Computed values

hydroxylated α-cristobalite SiO2(101) with 4.9 single silanols per nm², reaction O-H* + CoCp(CO)2 → O-Co(CO)2* + CpH (first ligand exchange), surface cell area 1.63 nm²; transition-state theory on rev-vdW-DF2//r2SCAN+rVV10 (remark: r2SCAN+rVV10 missed its lab check on barriers; a spin crossing wasn't calculated; the products lie above the transition state); log10 k (s⁻¹) for barrier crossing from the adsorbed state, 100 °C -10.7; log10 k (s⁻¹) for barrier crossing from the adsorbed state, 200 °C -5.8; log10 k (s⁻¹) for barrier crossing from the adsorbed state, 300 °C -2.6; log10 k (s⁻¹) for barrier crossing from the adsorbed state, 400 °C -0.4